Simulation summary

- ZrNb2MoC4 [R-3m]: PET-OMAD-S (machine-learned potential) (remark: without LO-TO splitting) highest zone-center phonon frequency 655 cm⁻¹
- Sc6AlGaO [I-4m2]: r²SCAN lattice constant a 6.213 Å, lattice constant c 8.785 Å, density 3.745 g/cm³, mean distance to the nearest neighbour 2.387 Å
- WRe4Al [F-43m]: HSE03 density of states within about 0.2 eV of the Fermi level 0.734 states/eV per atom, shear modulus (Hill average) 13.21 GPa, Young's modulus (Hill average) 39.06 GPa, elastic constant C11 368.7 GPa, elastic constant C12 271.6 GPa, elastic constant C44 3.18 GPa
- tetragonal MgCoNi₂B [P4/mmm, no. 123]: PET-OMat-S (machine-learned potential) volume 11.3 Å³ per atom
- monoclinic C₂₈H₁₆S₂ [P2₁/c, no. 14]: HSE06+D3(BJ) lowest optical phonon at the zone centre (negative if imaginary) 11.36 cm⁻¹
- tetragonal Mg₂CuGaSe₄ [I-4, no. 82], pressure: 2 GPa: r²SCAN onset of strong absorption (10 per μm) 2.571 eV, reflectance at 589 nm 21.76 %, refractive index at 589 nm 2.741, extinction coefficient at 589 nm 0.137, refractive index at 193 nm 2.728, extinction coefficient at 193 nm 1.867
- LaH2Br [R-3m]: vdW-DF2 shear modulus (Hill average) 19.12 GPa, Young's modulus (Hill average) 47.43 GPa, elastic constant C11 95.25 GPa, elastic constant C12 25.88 GPa, elastic constant C13 8.93 GPa
- tetragonal Sc₄InN₅ [I4/m, no. 87]: MACE-MPA-0 (machine-learned potential) (remark: without LO-TO splitting) highest zone-center phonon frequency 533 cm⁻¹